Computed values

formula; system; theory; remark; mixing energy relative to isostructural SnGeSe4 and SnGeTe4 sheets [meV/atom]
Sn2Ge2TeSe7; sheet; DFT-LDA; doubtful: it includes the strain energy of another functional's geometry; 14.80